Cu2AsO4Cl [P21/m, No. 11] by the filling of voids (a learned potential's choice of filling) -> incorporated Li content x (atoms/f.u.) 0.5
ScVF6 [Fm-3m] by the filling of voids (a learned potential's choice of filling) -> incorporated Li content x (atoms/f.u.) 1
IrMnSrO6 [P312, No. 149], element: Li by the filling of voids (a learned potential's choice of filling) -> incorporated Li content x (atoms/f.u.) 1
CrMn2O6 [P-1, No. 2], element: Li by the filling of voids (a learned potential's choice of filling) -> incorporated Li content x (atoms/f.u.) 1